{"formula": "ZrAg3(112) surface", "sg": "I4/mmm", "xc": "DFT-r2SCAN", "surface energy [J/m²]": 1.17}
{"formula": "Ge4Si5O18(001) surface", "sg": "C2", "xc": "DFT-r2SCAN", "surface energy [J/m²]": 0.63}
{"formula": "Na2MoTe4O12(110) surface", "sg": "C2/c", "case": "another termination", "xc": "DFT-r2SCAN", "surface energy [J/m²]": 0.33}
{"formula": "Sn2GeO6", "sg": "P21/c", "case": "(20-1) surface", "xc": "DFT-r2SCAN", "surface energy [J/m²]": 1.49}
{"formula": "HfGe2N4(103) surface", "sg": "P4122", "xc": "DFT-r2SCAN", "remark": "may be polar", "surface energy [J/m²]": 1.58}
{"formula": "Cs2AuH2(116) surface", "sg": "I4/mmm", "xc": "r2SCAN+rVV10", "surface energy [J/m²]": 0.19}
{"formula": "La3AsSe3(21-31) surface", "sg": "R3c", "xc": "r2SCAN+rVV10", "remark": "may be polar", "surface energy [J/m²]": 0.99}
{"formula": "rubidium perrhenate (RbReO4)", "sg": "Pnma", "case": "(110) surface", "xc": "r2SCAN+rVV10", "surface energy [J/m²]": 0.31}
{"formula": "TaFeIr2Al2(0001) surface", "sg": "P-3m1", "xc": "DFT-r2SCAN", "surface energy [J/m²]": 1.84}
{"formula": "CoRu3Si4(110) surface", "sg": "Im-3m", "xc": "DFT-r2SCAN", "surface energy [J/m²]": 1.31}
{"formula": "Cs2HfTe3", "sg": "Cmcm", "case": "(311) surface", "xc": "r2SCAN+rVV10", "surface energy [J/m²]": 0.25}
{"formula": "BaPbS4(001) surface", "sg": "C2", "xc": "DFT-r2SCAN", "surface energy [J/m²]": 0.35}
{"formula": "Co8Ge", "sg": "I4/mmm", "case": "(301) surface", "xc": "DFT-r2SCAN", "surface energy [J/m²]": 1.97}
{"formula": "MgThO3", "sg": "Pnma", "case": "(001) surface", "xc": "DFT-r2SCAN", "surface energy [J/m²]": 1.42}
{"formula": "Sc2TaN3(10-11) surface", "sg": "P63/mmc", "xc": "DFT-r2SCAN", "surface energy [J/m²]": 2.44}
{"formula": "Mg8Zn8Sn7Ge9AsN31(201) surface", "sg": "P1", "xc": "DFT-r2SCAN", "remark": "may be polar", "surface energy [J/m²]": 1.64}
{"formula": "In14Ge6TeS28(1-11) surface", "sg": "P-1", "xc": "DFT-r2SCAN", "surface energy [J/m²]": 0.25}
{"formula": "Ra6AgS5(111) surface", "sg": "Cmcm", "xc": "r2SCAN+rVV10", "surface energy [J/m²]": 0.44}
{"formula": "Ta5Ge3(101) surface", "sg": "I4/mcm", "xc": "DFT-r2SCAN", "surface energy [J/m²]": 1.91}
{"formula": "Ho3Cu3AlSi2(011) surface", "sg": "Amm2", "xc": "DFT-r2SCAN", "surface energy [J/m²]": 1.61}
{"formula": "TaW2Mo5Ge4Si12(001) surface", "sg": "P4/mmm", "xc": "DFT-r2SCAN", "surface energy [J/m²]": 1.51}
{"formula": "Lu5MgHf2N8(001) surface", "sg": "C2/m", "xc": "DFT-r2SCAN", "surface energy [J/m²]": 1.37}
{"formula": "La2TbAu2As4", "sg": "C2/m", "case": "(11-3) surface", "xc": "DFT (LDA)", "surface energy [J/m²]": 0.67}
{"formula": "LaMgZnTaO6(110) surface", "sg": "P42/n", "xc": "DFT-r2SCAN", "surface energy [J/m²]": 1.44}